Computed values

GGA-PBEsol gives AgPtCuAl₅ [No. 99] a V/N of 15 Å³/atom.

HISS predicts that HfMnIrGe [F-43m] has a V/N of 15 Å³/atom.